Computed values

Q: What does PBEsol give for AsGaInP [P-4m2] (remark: without LO-TO splitting)?
A: The highest-frequency Γ mode without LO–TO splitting is 339 cm-1.

Task: estimate the r2SCAN+SOC result for hafnium titanium nitride (HfTi<sub>3</sub>N<sub>4</sub>) [Pmmm].
Answer: calculated band-gap energy 0.00 eV

Q: What does LDA+U give for copper(III) fluoride [C2/m]?
A: The largest local magnetic moment (spin contribution) is 1.080 Bohr magnetons.

Task: estimate the PBEsol result for Zr4Ge2CN [P-3m1].
Answer: K<sub>0</sub> 163 GPa

Task: estimate the MACE-MPA-0 (machine-learned potential) result for La<sub>3</sub>O<sub>2</sub>S [P-3m1] (remark: without LO-TO splitting).
Answer: highest-frequency Γ mode without LO–TO splitting 284 cm-1

Task: estimate the PBEsol result for SrCaMgP2 [Cmc21].
Answer: atomic volume 24.2 Å^3/atom

Task: estimate the r2SCAN result for Al<sub>4</sub>As<sub>4</sub>MgSe [R3m] (in the CdAl<sub>4</sub>As<sub>4</sub>Se lattice).
Answer: average nearest-neighbour interatomic distance 2.475 Å and average of the 4 shortest interatomic distances from the Mg site 2.579 Å

Q: What does r2SCAN give for Al<sub>3</sub>AsInSb<sub>3</sub> [R3m]?
A: The E<sub>form</sub> is -0.29 eV atom⁻¹.